DFT results

* antifluorite Mg$_2$Si(111) surface: DD-RSH-CAM, as a correction to r2SCAN depth of the valence band maximum below the vacuum level from DD-RSH-CAM 3.35 eV, DD-RSH-CAM electron affinity 2.81 eV